Simulation summary

compound, space group, functional, result
Zn2IrCa3, Pnma, DFT (r2SCAN), volume 25.5 Å³/atom
Pt2Ge, P4/nmm, DFT (r2SCAN), "electrons per atom (filled shells, Pt 5d) 9.0; band centre from the Fermi level (filled shells, Pt 5d) -3.85 eV; electrons per atom (filled shells, Ge 4s) 1.4; band centre from the Fermi level (filled shells, Ge 4s) -10.10 eV; electrons per atom (filled shells, Ge 4p) 2.7; band centre from the Fermi level (filled shells, Ge 4p) -5.36 eV"
Cu2MgLa3, P4/mmm, DFT (r2SCAN), states at the Fermi level 0.89 per eV per atom
MnLaO4, I4_1/amd, r2SCAN+U shifted to the HSE06 gap, refractive index at 589 nm (across c) 2.07; refractive index at 589 nm (along c) 2.28
Y5Si3H, P63/mcm, DFT (r2SCAN), states at the Fermi level per eV per atom of its element (Y 4d) 0.75; states at the Fermi level per eV per atom of its element (Si 3p) 0.068; states at the Fermi level per eV per atom of its element (H 1s) 0.005
RuMnLaC2, I-4m2, DFT (r2SCAN), mean Bader basin volume (La) 20.9 Å³; mean Bader basin volume (Mn) 9.5 Å³; mean Bader basin volume (Ru) 14.2 Å³; mean Bader basin volume (C) 12.6 Å³
PtZr2Hf, Imm2, DFT (r2SCAN), mean Bader basin volume (Hf) 18.9 Å³; mean Bader basin volume (Zr) 17.0 Å³; mean Bader basin volume (Pt) 27.7 Å³
Fr3NbTeS3, R3m, r2SCAN+rVV10, mean Bader charge (Fr) 0.80 e; mean Bader charge (Nb) 1.83 e; mean Bader charge (Te) -1.05 e; mean Bader charge (S) -1.06 e
RuCoCsCl6, C2, hybrid DFT (HSE06), calculated least direct gap 2.11 eV
AcY2S4, Cmcm, DFT (r2SCAN), absorption of a small sphere in water (400 to 700 nm) 3.6 μm²/μm³; absorption of a small sphere in water (700 to 1350 nm) 18 μm²/μm³
Au2V3Ti3, R32, DFT (r2SCAN), resistivity times mean free path along worst axis 80.9 ×10⁻¹⁶ Ω m²
Ba3B2O6, R-3c, DFT (r2SCAN), electron density of states mass 0.51 m_e; effective density of conduction states at 300 K 9.2e+18 per cm³; distance to the next conduction band 0.31 eV; hole mass 16 m_e; hole density of states mass 25 m_e; effective density of valence states at 300 K 3e+21 per cm³
Cu3Ba3Si2, R-3m, DFT (r2SCAN), colour CIELAB (L*) 71; colour CIELAB (a*) -2; colour CIELAB (b*) 3; colour CIELAB (C*) 4
K2CeHgS4, P2/m, r2SCAN+rVV10, nearest neighbours (Hg–S) 2.71 Å; nearest neighbours (Ce–S) 2.73 Å; nearest neighbours (K–S) 3.05 Å
Ti2AuSn, P4/mmm, DFT (r2SCAN), energy of formation -0.45 eV/atom
C11H13N2O2PS, P-1, r2SCAN+rVV10, distance to the next valence band 0.00 eV
InAl2Ge2, P-3m1, DFT (r2SCAN), quadrupole coupling size (Al) 3.09 MHz; highest NQR line (Al) 0.928 MHz; field gradient Vzz (Ge) 4.29 ×10²¹ V/m²; field gradient's asymmetry (Ge) 0.00; quadrupole coupling size (Ge) 20.3 MHz; highest NQR line (Ge) 3.39 MHz
Ag3Au3In2, Pmmm, DFT (r2SCAN), nearest neighbours (Au–In) 2.90 Å; nearest neighbours (Ag–Ag) 2.91 Å; nearest neighbours (Ag–Au) 2.93 Å
BaAg2SeS, I4cm, r2SCAN+rVV10, gap slope with pressure -39.2 meV/GPa; calculated gap slope with log volume 1.66 eV; calculated least direct gap slope with log volume 1.17 eV; hydrostatic bulk modulus 42.3 GPa
AuAc3SiS7, P6_3, r2SCAN+rVV10, "electrons per atom (filled shells, Au 5d) 9.6; band centre from the valence band top (filled shells, Au 5d) -3.29 eV; electrons per atom (filled shells, Ac 6d) 1.8; electrons per atom (filled shells, Ac 5f) 0.5; band centre from the valence band top (filled shells, Ac 5f) -2.40 eV; electrons per atom (filled shells, Si 3p) 2.2"
Al7Mn3Sc3Si5, P6_3/mmc, DFT (r2SCAN), largest spin moment within a sphere 0.58 μB; mean spin splitting in the top 1 eV of filled states 0.014 eV; mean spin splitting in the bottom 1 eV of empty states 0.017 eV; largest spin polarisation of a current 0.0 %; best other order less best altermagnet 0.4 meV per magnetic atom
Na4UO2(CO3)3, Cc, DFT (r2SCAN), "electrons per atom (filled shells, U 6d) 1.7; band centre from the valence band top (filled shells, U 6d) -3.52 eV; electrons per atom (filled shells, U 5f) 2.5; band centre from the valence band top (filled shells, U 5f) -1.65 eV; electrons per atom (filled shells, C 2p) 1.4; band centre from the valence band top (filled shells, C 2p) -5.35 eV"
Cs3SrCu2S7C7N7, I-42m, DFT (r2SCAN), quadrupole coupling size (Cu) 18.6 MHz; highest NQR line (Cu) 9.35 MHz
Cr2MnCoSe6, R3, DFT (r2SCAN), field gradient Vzz (Co) -0.16 ×10²¹ V/m²; field gradient's asymmetry (Co) 0.00; quadrupole coupling size (Co) 1.60 MHz; highest NQR line (Co) 0.344 MHz; field gradient Vzz (Mn) -0.02 ×10²¹ V/m²
Sn4Li5Na2, R-3m, DFT (r2SCAN), absorption of a small sphere in water (400 to 700 nm) 13 μm²/μm³; absorption of a small sphere in water (700 to 1350 nm) 9.9 μm²/μm³
Fe5As, C2/m, DFT (r2SCAN), energy of formation 0.00 eV/atom
Pa2FePbO8, I-4, DFT (r2SCAN), energy of formation -2.74 eV/atom
AgRbSO4, P31c, DFT (r2SCAN), mean Bader basin volume (Rb) 26.2 Å³; mean Bader basin volume (Ag) 22.5 Å³; mean Bader basin volume (S) 3.6 Å³; mean Bader basin volume (O) 16.2 Å³
Sc2TlI6, C2/m, r2SCAN+rVV10, electron mass (at 11° from [101]) 0.77 m_e; electron mass (at 13° from [10−1]) 1.2 m_e; electron mass (along b) 3.0 m_e
Al3Ca5, I4/mcm, DFT (r2SCAN), energy of formation -0.20 eV/atom
Ag6BaSe4, P-6m2, DFT (r2SCAN), mean Bader basin volume (Ag) 19.6 Å³; mean Bader basin volume (Ba) 25.7 Å³; mean Bader basin volume (Se) 25.4 Å³
Ga12Zn6Pt, R-3, DFT (r2SCAN), interband ε2 (0.5 eV) 160; interband ε2 (0.75 eV) 108; interband ε2 (1 eV) 86; interband ε2 (1.25 eV) 66; interband ε2 (1.5 eV) 48; interband ε2 (2 eV) 33